Calculated properties

* spinel zinc gallium oxide (space group Fd-3m, #227), Hf_{Zn}, 1 out of 8: r²SCAN+D3(BJ)-ATM calculated largest gap near EF 3.019 eV, calculated HOMO-LUMO energy gap ΔEHL 0.000 eV
* Pt₃Ag₇(110) surface (space group Pmm2, #25), 6.9 Å thick film: r²SCAN average nearest-neighbour interatomic distance 2.771 angstrom, film thickness measured between the outermost atomic centers 4.934 angstrom, shortest interatomic distance 2.649 angstrom
* Cu₃Sn₂Bi (space group P6₃/mmc, #194): HSE density of states within about 0.4 eV of the Fermi energy 0.346 states/eV per atom
* SrAg2Te2 (space group I4/mmm), neutral Ag-on-Sr antisite, 25-atom cell, from the pure elements: r²SCAN+D3(BJ) (remark: doubtful: it includes the strain energy of another functional's geometry) formation energy E_f 4.76 eV
* Cu₂InAlS₄(100) surface (space group I-42m, #121), 10.8 Å thick film: r²SCAN calculated lowest direct bandgap 1.003 eV
* Nb₂TaW₆ (space group C2/m, #12): r²SCAN formation energy -0.07 eV per atom
* KLuO2 (space group R-3m), (11-20) surface, 8.4 Å film: HSE surface energy 1.24 J/m2
* Ti2Ag (space group I4/mmm), Al substituting for Ti, 1 in 18: BEEF-vdW density of states within about 0.4 eV of the Fermi energy 0.791 states/eV per atom
* TiWMoAl (space group F-43m, #216): r²SCAN lattice parameter along the a axis 6.288 angstrom
* Pd₈PtTe₆ (space group Cm, #8), short dopant–dopant distance: optB86b-vdW (remark: doubtful: it includes the strain energy of another functional's geometry) defect–defect interaction energy (negative if attractive) 0.105 eV
* YNi₄As₂ (space group P4₂/mnm, #136), Ni_{As}[0], 28-atom simulation cell, with respect to the elemental phases: r²SCAN+rVV10 (remark: doubtful: it includes the strain energy of another functional's geometry) formation energy E_f 2.26 eV
* LaAuInGa₂(100) surface (space group Imm2, #44), 8.7 Å thick film: GGA-PBEsol vacuum work function 4.04 eV